When SrGaZr2N4 (strontium gallium zirconium nitride) (Cmcm) is calculated with DFT (r2SCAN), the bare intraband plasma frequency ħω_p is 2.80 eV, the minimum unscreened plasma energy over polarizations is 1.17 eV, the lowest-energy plasmon is 1.76 eV, the interband absorption edge is 0.76 eV, the width of the transparent region above the plasmon frequency is 1.57 eV and the solar absorptivity of the opaque material is 68 %.
When HfZr$_{2}$NbN$_{4}$ (P2/m) is calculated with DFT (r2SCAN), the bare intraband plasma frequency ħω_p is 7.23 eV, the minimum unscreened plasma energy over polarizations is 6.17 eV, the lowest-energy plasmon is 3.51 eV, the width of the transparent region above the plasmon frequency is 0.00 eV, the negative of the ratio of the real to the imaginary part of the permittivity at 633 nm is 3.1 and the solar absorptivity of the opaque material is 16 %.
We ran r²SCAN+rVV10 on Y$_{4}$GaI$_{5}$ (C2/m) and found that its bare intraband plasma frequency ħω_p is 2.13 eV, its minimum unscreened plasma energy over polarizations is 1.06 eV, its lowest-energy plasmon is 15.32 eV, its solar absorptivity of the opaque material is 71 %, its luminous transmittance of a 10 nm thick film is 62 % and its hyperbolic window width is 0.52 eV.
When V$_{2}$Rh$_{5}$Pt (Amm2) is calculated with DFT (r2SCAN), the bare intraband plasma frequency ħω_p is 4.42 eV, the lowest-energy plasmon is 10.04 eV, the solar absorptivity of the opaque material is 31 %, the luminous transmittance of a 10 nm thick film is 5 %, the hyperbolic window width is 0.00 eV and the interband ε$_{2}$ averaged over 800–2500 nm is 51.